[r²SCAN] Sc3Ru2Cu (P4/mmm): 11 component of the elastic stiffness tensor in Voigt notation = 232 GPa, 12 component of the elastic stiffness tensor in Voigt notation = 81.2 GPa, 13 component of the elastic stiffness tensor in Voigt notation = 81.6 GPa, 33 component of the elastic stiffness tensor in Voigt notation = 188 GPa, 44 component of the elastic stiffness tensor in Voigt notation = 47.8 GPa, 66 component of the elastic stiffness tensor in Voigt notation = 49.9 GPa
[HSE] AgZn2F6 (P42/mnm): computed band gap Eg = 2.53 eV
[r²SCAN] WNi4Ir (F-43m): average atomic basin volume of tungsten from Bader analysis = 13.6 Å3, average atomic basin volume of nickel from Bader analysis = 9.9 Å3, average atomic basin volume of iridium from Bader analysis = 17.0 Å3
[r²SCAN] Ag3Zn4Al4 (P-1): ωp = 7.30 eV, Fermi velocity vF (rms) = 10.5 ×10⁵ m/s, ρ·λ = 10.4 ×10⁻¹⁶ Ω m², lowest plasma frequency ωp = 6.40 eV, largest principal plasma frequency = 8.38 eV, product of resistivity and electron mean free path along the most favourable axis = 8.31 ×10⁻¹⁶ Ω m²